DFT results

LAK predicts that Y3GaC (space group Pm-3m) (r2SCAN structure) (remark: its Fermi surface is small, so slight doping could change this greatly) has a mean Fermi velocity v_F of 2.95 ×10⁵ m/s.
optB88-vdW//r²SCAN+rVV10 gives the reaction [C2H3O2]* + Ru(tmm)(CO)3 → [C2H3O2]Ru(tmm)(CO)2* + CO (Ru(tmm)(CO)3 = tricarbonyl(trimethylenemethane)ruthenium) at a full inhibitor layer of acetic acid (bound by AcOH → C2H3O2* + ½ H2; 7.6 per nm²), less one molecule per cell, on bare (0001) face of ruthenium (A = 1.57 nm² per cell) (remark: not checked against measurements) a reaction energy from the separated reactants to the adsorbed products of 1.23 eV and a reaction energy between isolated reactants and isolated products of 1.29 eV.
RPBE//r²SCAN+rVV10 predicts that the etch step (*Si)2(*SiH)Si(OH) + HF(g) → (*Si)2SiF(OH) + *SiH2 (HF breaking the Si-Si dimer bond) on H-terminated Si(100)-(2×1), one H per dimer atom (surface area of 1.18 nm² per cell) (remark: not checked against measurements) has an initial-state adsorption energy E_ads (negative values indicate binding) of -0.19 eV and a reaction energy referenced to the separated reactants of -0.93 eV.
LAK on r²SCAN geometries gives an O atom (neighbours In at 2.08 Å (which has 5 O), Zn at 2.12 Å (5 O), Zn at 2.15 Å (4 O), In at 2.21 Å (5 O); 2.87 Å from the defect) at an O vacancy (charge +2; the missing O was bonded to 2 In and 2 Zn; nearest metals In at 1.6 Å, Zn at 2.8 Å, In at 2.8 Å, Zn at 3.2 Å and Zn at 3.2 Å) in amorphous In-Zn oxide (In:Zn = 1:3) (remark: such values missed their lab check; a learned potential made the glass; includes a lasting rearrangement of the glass) a C_Q(¹⁷O) of -3.08 MHz and an EFG asymmetry parameter η of 0.80.
ωB97M-V without VV10//ωB97X-D3(BJ) predicts that gaseous IrH (name: iridium monohydride) has a dipole moment of 1.66 D.
HSE06 on r²SCAN geometries predicts that an O atom (bonded to 1 Ga and 2 Zn; 2.72 Å from the defect) at an O vacancy holding one H (charge -1; as H on metal; the missing O was bonded to 2 Ga and 1 Zn; nearest metals Ga at 2.0 Å, Ga at 2.2 Å, In at 2.6 Å, Zn at 2.6 Å and Ga at 3.3 Å) in InGaZnO4 in a low-density amorphous state at 5.24 g/cm³ (remark: such values missed their lab check; a learned potential made the glass; it may ionize in a larger cell; metals trap two of the electrons, and in HSE06 such forms are almost never as stable as charge +1) has a C_Q(¹⁷O) of 5.79 MHz.
PBE0-D3(BJ) predicts that gaseous PbF4 has a dipole moment of 0.02 D, an energy of the highest occupied molecular orbital of -12.15 eV, a calculated HOMO-LUMO energy gap of 6.68 eV, a ZPVE of 18.0 kJ/mol, an absolute entropy at 298 K (standard state) of 342 J/(mol K) and a harmonic wavenumber of the strongest infrared band of 601 cm^-1.
ωB97M-V without VV10//ωB97X-D3(BJ) predicts that gaseous AsH2(NH2) (name: aminoarsine) has a dipole moment of 1.17 D.
B3LYP-D4/C-PCM predicts that the second transition state in the aqueous cleavage of the Si-O bond of Si(OH)3-OTi(OH)3 (a cluster model of a silicate of Ti) by water (3 further explicit waters, in pure water, associative path; at this point: Si-O breaks) has a Si–O distance to the leaving group of 2.225 Å and a magnitude of the imaginary wavenumber of 169 cm^-1.
r²SCAN-D4//ωB97X-D3(BJ) gives the gas-phase ion-pair dissociation e⁻ + CuHCl → CuCl⁺ + H⁻ + e⁻ (remark: not checked against measurements) a thermodynamic threshold energy at 0 K of 10.86 eV.
ωB97M-V//PBE0-D3(BJ) predicts that the gas-phase reaction SiCl(OiPr)3 → Si(OiPr)3 + Cl has a bond dissociation enthalpy at 298 K of 517.3 kJ/mol, a ΔG_rxn at 298 K and 1 bar of 473 kJ/mol, a ΔG_rxn at 500 K and 1 bar of 442 kJ/mol and a ΔG_rxn at 700 K and 1 bar of 411 kJ/mol.
ωB97M-V/C-PCM//B3LYP-D4 gives the aqueous oxidation of the Ge-Si bond of Ge(SiH3)2F-SiH3 (a cluster model of SiGe) by peracetic acid (3 further explicit waters, etchant at 1 mol/L, multistep oxidation) (remark: this method missed its lab check; the change with temperature is unreliable; ωB97M-V's barriers for Ge and SiGe are far above those from measured etch rates) a log₁₀(k_TST/s⁻¹) per bond (80 °C, [etchant] = 1 M) of -2.5.
HSE06 gives tin-doped ZrO2 in the polar Pca2_1 phase, Sn on 6.25% of cation sites (zero stress, single Zr30Sn2O64 SQS, single domain, axis 1 ∥ long axis, axis 3 ∥ P (fluorite reference)) (remark: not checked against measurements) a d33 of -2.7 pm/V, a d31 of -8.9 pm/V, a d32 of -2.3 pm/V, a d15 of -6.5 pm/V, a d24 of 6.1 pm/V and a d33,f piezo coefficient of a clamped thin film (c-axis direction) of -5.00 pm/V.
CCSD(T)//ωB97X-D3(BJ) gives gaseous Ag(C2H4) (name: (ethylene)silver) (remark: not checked against measurements) a first vertical ionization energy of 6.47 eV, an AIE of 6.07 eV, an electron affinity at the fixed neutral geometry of 0.78 eV, an adiabatic electron affinity (AEA) with the anion as a loose complex of fragments of 1.32 eV and a vertical detachment energy (VDE) of the anion as a loosely bound fragment complex of 1.37 eV.
RPBE//r²SCAN+rVV10 predicts that the etch step *AgCl + *Cl → AgCl2(g) (the Ag is an adatom, and takes Cl from the terrace) on Ag(111) with 3.5 Cl per nm² on its terrace (1.15 nm² cell) (remark: not checked against measurements; the product is barely a minimum) has a reaction energy to the adsorbed products, before desorption of -0.02 eV.
r²SCAN ΔSCF on r²SCAN+rVV10 geometries predicts that an O atom (bonded to H and C, and to Mg of the surface; donating an H bond to O) of intact adsorbed acetylacetone (enol) on clean MgO(100) slab (adsorbate coverage of 0.71 per nm²) (remark: not checked against measurements; at best metastable, as a reacted form is lower; less sure, as electrons probably drifted into a level that the hole pulls down) has a core-level O 1s binding-energy shift (relative to O bonded to H and C in gaseous Hacac) of -0.08 eV and a final-state (screening) part of the O 1s shift (relative to O bonded to H and C in gaseous Hacac) of -1.03 eV.
transition-state theory on rev-vdW-DF2//r²SCAN+rVV10 predicts that HCOOH adsorbed on amorphous HfO2 surface with an OH density of 6.7 nm⁻² (A = 1.19 nm² per cell) (remark: not checked against measurements; one patch of a glass that a learned potential made) has an Arrhenius desorption activation energy of the intact molecule at 250 °C of 1.01 eV, a decadic logarithm of the molecular desorption rate constant in s⁻¹ at 150 °C of 5.2, a decadic logarithm of the molecular desorption rate constant in s⁻¹ at 250 °C of 7.5, a decadic logarithm of the molecular desorption rate constant in s⁻¹ at 350 °C of 9.1 and a decadic logarithm of the molecular desorption rate constant in s⁻¹ at 450 °C of 10.2.
ωB97X-D3(BJ) predicts that gaseous Cu(CNMe)⁺ (singlet, cation of: (methyl isocyanide)copper) has a Cu Hirshfeld charge of 0.69 e and a Hirshfeld charge on the methyl isocyanide ligand of 0.31 e.
optB88-vdW//rev-vdW-DF2 predicts that the reaction AlH(CH3)2F* → Al(CH3)2F* + H* on Al-terminated Al3Ta(110) (remark: the same calculation in rev-vdW-DF2 missed its lab check; an earlier saddle may be higher; no saddle was found on the path; the top lies below the separated reactants or products) has a barrier along the proposed path, relative to the adsorbed reactant of 0.30 eV.
HSE06 on r²SCAN geometries predicts that an In atom (neighbours O at 2.09, 2.12, 2.19 and 2.39 Å; nearest metal Zn at 2.77 Å; 1.88 Å from the defect) with the most spin in its sphere at an O vacancy (charge +1; the missing O was bonded to 2 In, 1 Ga and 1 Zn; nearest metals Zn at 1.6 Å, In at 1.9 Å, In at 2.4 Å, Ga at 2.6 Å and Ga at 3.7 Å) in amorphous mixed oxide of indium, gallium and zinc in the atomic proportions 2:3:1 (remark: not checked against measurements; a learned potential made the glass; it may ionize in a larger cell; this method's Ga and In couplings were 30 to 70% too small in two measured radicals; the isotropic part lacks core polarization; this form is never the stable one in HSE06) has an isotropic hyperfine constant A_iso of ¹¹⁵In of 5954 MHz, an A_min(¹¹⁵In) (hyperfine principal value of smallest magnitude) of 5867 MHz, an intermediate-magnitude principal value of the ¹¹⁵In hyperfine tensor of 5872 MHz and a ¹¹⁵In HFCC (largest-magnitude principal component) of 6123 MHz.
CCSD(T)//ωB97X-D3(BJ) predicts that the gas-phase dissociative electron attachment e⁻ + Si(nBu)F2 → Si(nBu)F⁻ + F (remark: not checked against measurements) has a thermodynamic threshold energy at 0 K of 4.73 eV.
transition-state theory on HSE06-D3(BJ)//r²SCAN+rVV10 predicts that the etch step Cl2(g) → Cl (on 1 O and 1 Ti) + Cl (on 1 Ti) (Cl2 breaking its Cl-Cl bond) on pristine TiO2-terminated (001) facet of SrTiO3 in its tetragonal phase (surface area of 1.21 nm² per cell) (remark: not checked against measurements; a lower path may exist) has a log10 of the reaction rate per free site (s⁻¹) from the gas at 1 Torr and 25 °C of 4.7, a log10 of the reaction rate per free site (s⁻¹) from the gas at 1 Torr and 250 °C of 3.4, a log10 of the reaction rate per free site (s⁻¹) from the gas at 1 Torr and 600 °C of 2.9, a log10 of the rate constant (s⁻¹) from the adsorbed state at 25 °C of 5.7, a log10 of the rate constant (s⁻¹) from the adsorbed state at 250 °C of 8.4 and a log10 of the rate constant (s⁻¹) from the adsorbed state at 600 °C of 9.9.
RPBE//rev-vdW-DF2 predicts that CH3CH2CH2CH2 adsorbed on Co/Si-terminated CoSi2(110) (remark: the same calculation in rev-vdW-DF2 missed its lab check) has a reaction energy of formation from gaseous CH4 and gaseous H2 of 3.06 eV.
PBE0-D3(BJ)//ωB97X-D3(BJ) predicts that the gas-phase dissociative electron attachment e⁻ + Ni(EtCp)F → NiF + EtCp⁻ (remark: not checked against measurements) has a thermodynamic threshold energy at 0 K of 2.04 eV.